- GaSn (I-4m2), (100) surface, 11.1 Å film: GGA-PBE density of states within about 0.2 eV of the Fermi level 0.515 states/eV per atom
- Ag3Cu3Sn2 (Pmm2), neutral Ag vacancy (site 2 of 2), under -0.75% of biaxial strain in the (100) plane (on the ordered crystal's own axes), 32-atom cell, from the pure elements: SevenNet-l3i5 (machine-learned potential) (remark: doubtful: it relaxed to a cell whose proportions differ from the given one's by over 8%) defect formation energy -0.1 eV